Compound & Case & Method & Remark & Result \\
\hline
otherwise H-covered Si(001)-2×1 with rebonded SB steps & reaction SiHCl3(g) → SiHCl2* + Cl* (dissociative adsorption) at two neighbouring rebonded atoms at a step's foot (bare Ge and bare Ge), 4.73 nm² cell & HSE06-D3(BJ)//r2SCAN+rVV10 & r2SCAN+rVV10 missed its lab check on barriers & activation barrier relative to the adsorbed state 0.21 eV; E$_{TS}$ − E(separated reactants) -0.36 eV; reverse barrier 1.70 eV; maximum uphill energy along the reaction pathway, from any state to any later one 0.21 eV \\
hydroxylated α-Al2O3(0001), with 15.3 bridging OH per nm² & reaction O-H* + O-SiH2(NHtBu)* → (O)2SiH2* + tBuNH2 (later ligand exchange; following O-H* + SiH2(NHtBu)2 → O-SiH2(NHtBu)* + tBuNH2; the grafted Si is bonded to one O of the surface), 1.37 nm² cell & r2SCAN+rVV10 & this method missed its lab check on barriers; a higher saddle may lie on the way & activation energy E$_{a}$ 0.87 eV \\
H-terminated Si(111) with one H per top-layer Si atom & etch step (*Si)SiH3 + H(g) → *Si• + SiH4(g) (H• breaking the last Si-Si back bond; once the site has reacted with 2 H2), A = 1.15 nm² per surface cell & r2SCAN+rVV10 & this method missed its lab check on barriers; no saddle was found; semilocal DFT tends to lower or remove radicals' barriers & transition-state energy relative to the initial state of the path 0.00 eV \\
amorphous InGaZnO$_{4}$ surface bearing 6.9 OH groups per nm² & reaction O-[C3H9Si]* + Ru(EtCp)2 → O-Ru(EtCp)* + [C3H9Si]EtCp (Ru(EtCp)2 = bis(ethylcyclopentadienyl)ruthenium) at a full inhibitor layer of (dimethylamino)trimethylsilane (bound by SiMe3(NMe2) + H* → SiC3H9* + C2H7N; 3.4 per nm²), slab cell with a surface area of 1.16 nm² & r2SCAN+rVV10 & not checked against measurements; crowded by its periodic images; from a constrained structure, not a true saddle; one patch of a glass that a learned potential made; the slab has a lower form & activation energy from the adsorbed state 6.24 eV \\
α-cristobalite SiO$_{2}$(101) terminated by 4.9 non-geminal single silanol groups per nm² & reaction B-O-H* + Hf(NMe2)4 → B-O-Hf(NMe2)3* + HNMe2 (next cycle's ligand exchange; following O-H* + BCl3 → O-BCl2* + HCl and then O-BCl2* + H2O → O-BCl(OH)* + HCl and then O-BCl(OH)* + H2O → O-B(OH)2* + HCl; the grafted B is bonded to one O of the surface), lateral cell area of 1.63 nm² & RPBE//r2SCAN+rVV10 & r2SCAN+rVV10 missed its lab check on barriers; a lower path may exist & activation barrier relative to the adsorbed state 0.64 eV; E$_{TS}$ − E(separated reactants) 0.43 eV; activation energy of the reverse reaction starting from the adsorbed products 1.27 eV; max(E$_{j}$ − E$_{i}$) over all states i and later states j of the reaction path, including the desorbed state 1.38 eV \\
clean Ge(001)-(2×1) surface & reaction AsH3(g) → AsH2* + H* (dissociative adsorption; AsH2 goes to the Ge atom and H to the Sn atom) at neighbouring atoms of two dimers in one row (bare Ge and bare Sn), lateral cell area of 2.56 nm² & RPBE//r2SCAN+rVV10 & r2SCAN+rVV10 missed its lab check on barriers; the adsorbed state is at another site & activation barrier relative to the adsorbed state 0.67 eV \\
bare m-HfO$_{2}$($\bar{1}$11) surface & etch step CHF3(g) → CF2 (near the surface, with no covalent bond to it) + F (on 1 Hf) + H (on 1 O) (CHF3 breaking its C-F bond), A = 1.31 nm² per surface cell & rev-vdW-DF2//r2SCAN+rVV10 & not checked against measurements; a lower path may exist & activation barrier relative to the adsorbed state 1.04 eV; E$_{TS}$ − E$_{separated}$ reactants 0.49 eV; reverse barrier 0.14 eV; effective activation energy E$_{a}$,eff (largest uphill climb from any state to a later one) 1.04 eV \\
bare (100)-oriented MgO substrate & etch step Cl2(g) → Cl (on 1 Mg) + Cl (on 1 O) (Cl2 breaking its Cl-Cl bond), 1.41 nm² slab model & rev-vdW-DF2//r2SCAN+rVV10 & not checked against measurements; a lower path may exist & activation barrier relative to the adsorbed reactants 0.91 eV; energy of the transition state with respect to the infinitely separated reactants 0.21 eV; reverse barrier 0.07 eV \\
Cu$_{2}$O(100) with 5.6×10¹⁴ cm⁻² bridging OH (copper native oxide model) & reaction O-H* + MoOCl4 → O-MoOCl3* + HCl, slab cell with a surface area of 1.43 nm² & r2SCAN+rVV10 & this method missed its lab check on barriers; a spin crossing wasn't calculated; an electron probably moves on adsorption & activation energy from the adsorbed state 0.61 eV \\
otherwise H-covered Ge(110) & reaction Cl* + H* → HCl(g) (recombinative desorption) at two bonded surface atoms (Ge-Cl and Ge-H), 1.36 nm² cell & RPBE//r2SCAN+rVV10 & r2SCAN+rVV10 missed its lab check on barriers & activation energy E$_{a}$ 1.74 eV; activation energy of the reverse reaction starting from the adsorbed products 0.29 eV; max(E$_{j}$ − E$_{i}$) over all states i and later states j of the reaction path, including the desorbed state 1.74 eV \\
porous organosilicate glass (SiCOH) with a CH3:Si ratio of 2:3 (Si$_{27}$C$_{18}$O$_{45}$H$_{54}$ model) & reaction Si-O + HF → Si-F + H-O of one molecule with one Si-O bond, bond with the minimum transition-state energy among those sampled & PBE0-D3(BJ) on r2SCAN+rVV10 geometries & barely checked against measurements; the glass is a bond-switching model; probably about 0.2 eV too low, to judge by coupled cluster on molecules & energy barrier relative to the most stable pre-reaction complex at the bond 1.19 eV \\
fluorinated hexagonal wurtzite (P6_3mc) ZnO(10$\bar{1}$0) with 11.9 F/nm² & ligand transfer F* + HCOOH → HCOO* + HF, which hands HCOO to a top Zn atom (originally bonded to 4 F and 1 O), A = 1.34 nm² per surface cell & r2SCAN+rVV10 & this method missed its lab check on barriers; a lower path may exist; the surface is metastable, as it has a lower form & activation barrier relative to the adsorbed state 0.52 eV; E$_{TS}$ − E$_{separated}$ reactants -0.67 eV; E$_{a}$,rev (from the adsorbed products) 0.08 eV; largest cumulative energy rise from any state to a later one on the reaction and desorption pathway 0.98 eV \\